First-principles data

compound, symmetry, case, method, electron work function [eV]
Zr2BeSi2As2, P-4m2, (001) surface, PBEsol, 4.09
Sc2SiBSe, No. 194, (11-28) facet, r2SCAN, 3.66
Sc2B2S, No. 187, (0001) facet, r2SCAN, 5.20
DyMgPdAg, No. 216, (210) facet, r2SCAN, 3.56